DFT results

According to DFT (r2SCAN), the (110) surface plane of CrTiZrN₃ in I4mm, tetragonal (t_film = 8.7 Å) has a net spin moment of 0.5 μB per atom.
According to hybrid DFT (HSE06), the (100) surface plane of BaFeCoP₂ in I-4m2, tetragonal (t_film = 3.7 Å) has a net spin moment of 1.0 μB per atom.
At the HISS level, 1T-VS₂ in P-3m1, trigonal shows a net spin moment of 0.3 μB per atom.
According to DFT-PBEsol, the (100) surface plane of Cr₅NiS₈ in P-1, triclinic (t_film = 10.1 Å) (remark: not the ground state) has a net spin moment of 0.5 μB per atom.
According to DFT (r2SCAN), inverse trirutile Cr₂WO₆ in P4₂/mnm, tetragonal (remark: not the ground state) has a net spin moment of 0.7 μB per atom.
At the HISS level, the (101) surface plane of Rh₂CoAl₃ in P4/mmm, tetragonal (t_film = 11.1 Å) shows a net spin moment of 0.1 μB per atom.
At the MS1 level, PuOCl in P4/nmm, tetragonal shows a net spin moment of 1.7 μB per atom.
At the DFT-PBEsol level, the (11-20) surface plane of LaFeO₃ in R-3c, rhombohedral (t_film = 5.4 Å) shows a net spin moment of 0.7 μB per atom.
At the DFT-PBEsol level, RuCo₂Ni₂RhAl₆ in Pmm2, orthorhombic shows a net spin moment of 0.1 μB per atom.
At the hybrid DFT (HSE06) level, AgFeRh₄Al₂ in P4/mmm, tetragonal shows a net spin moment of 0.6 μB per atom.
According to HISS, the (11-20) surface of SrCoSeO6 in P312 (7.3 Å film) has a net spin moment of 0.3 μB per atom.
According to hybrid DFT (HSE06), CoSb₂O₆ in P-31m, trigonal (remark: not the ground state) has a net spin moment of 0.3 μB per atom.